{"formula": "indium vanadate", "sg": "F-43m, #216", "case": "at the lattice parameters of InTaO₄", "xc": "MS-PBEl", "calculated smallest direct gap [eV]": 3.167}